formula & symmetry & theory & result \\
\hline
Cu₂ZnTiTe₄ & Pmn2₁ & r²SCAN, of the electrons alone, at long wavelengths & optical refractive index 3.610; Δn 0.219 \\
Li₂HfN₂ & P3̄m1 & r²SCAN, of the electrons alone & optical refractive index 2.536; Δn 0.495 \\
RbBrF6 & R-3m & r²SCAN, of the electrons alone, at long wavelengths & optical refractive index 1.530; Δn 0.031 \\
IrAsTe & P2₁3 & r²SCAN, of the electrons alone, at long wavelengths & optical refractive index 4.132; Δn 0.000 \\
BeCN₂ & Fmm2 & r²SCAN, of the electrons alone, at long wavelengths & optical refractive index 1.742; Δn 0.638 \\
NaNdTi₂O₆ & Cmcm & r²SCAN, of the electrons alone, at long wavelengths & optical refractive index 2.404; Δn 0.108 \\
RbTlI3Br & I4mm & r²SCAN, of the electrons alone & optical refractive index 2.155 \\
Zr3TiO8 & I-42m & r²SCAN, of the electrons alone, at long wavelengths & optical refractive index 2.293; Δn 0.142 \\
CsLuF4 & P4/nmm & r²SCAN, of the electrons alone, at long wavelengths & optical refractive index 1.473; Δn 0.011 \\
FeSi₄P₄ & P1 & r²SCAN, of the electrons alone & optical refractive index 3.829; Δn 0.183 \\
Rb2NaInF6 & Fm-3m & r²SCAN, of the electrons alone, at long wavelengths & optical refractive index 1.450; Δn 0.000 \\
K2AuNbO4 & Amm2 & r²SCAN, of the electrons alone, at long wavelengths & optical refractive index 2.180; Δn 0.361 \\
CuScS2 & P3m1 & r²SCAN, of the electrons alone, at long wavelengths & optical refractive index 3.056; Δn 0.003 \\
CsTlO2 & R-3m & r²SCAN, of the electrons alone, at long wavelengths & optical refractive index 2.262; Δn 0.268 \\
yttrium metaborate & C2 & r²SCAN, of the electrons alone, at long wavelengths & optical refractive index 1.638; Δn 0.126 \\
NaTlCl4 & P4/nbm & r²SCAN, of the electrons alone, at long wavelengths & optical refractive index 1.710; Δn 0.026 \\